Calculated properties

When the reaction H2O* + O* → 2 OH* on Al-terminated D023-ZrAl3(110) is calculated with rev-vdW-DF2 (remark: this method missed its lab check; the barrier may be too low, as DFT didn't follow the whole path), the energy barrier measured from the isolated adsorbed reactants is 0.19 eV.
When *CHC(O)CCHO + *O → *CC(O)CCHO + *OH on Ir(100) is calculated with rev-vdW-DF2 (remark: this method missed its lab check; a lower minimum lies just before the saddle), the energy barrier measured from the isolated adsorbed reactants is 0.71 eV.
When the reaction MoO2(acac)2* + O* → MoO2(CH3C(O)CC(CH3)O)(acac)* + OH* on Mo(110) precovered with 9.1 O per nm² (1.75 nm² cell, acac: acetylacetonate) is calculated with RPBE//rev-vdW-DF2, the energy barrier measured from the isolated adsorbed reactants is 1.79 eV.
When the reaction Ti(CH3)2Cp2* + H* → Ti(CH3)2(Cp)* + CpH* on Si-terminated C54-TiSi2(111) precovered with 13.2 H per nm² (1.82 nm² cell) is calculated with optB88-vdW//rev-vdW-DF2 (remark: the same calculation in rev-vdW-DF2 missed its lab check on clean surfaces' barriers; the surface itself rearranges; the layer rearranges into a lower form than its reference; the layer has a lower arrangement that the search missed; the search may have missed a lower arrangement of the layer; may include a further rebuilding of the surface; only an estimate, as no saddle converged), the energy barrier measured from the isolated adsorbed reactants is 1.68 eV.